Computed values

Formula, Symmetry, Functional, Basal-plane hole effective mass [m_e], Hole mass parallel to the c-axis [m_e]
manganese iron niobium oxide (Mn₂FeNbO₆), No. 146, r2SCAN+U, 7.7, 43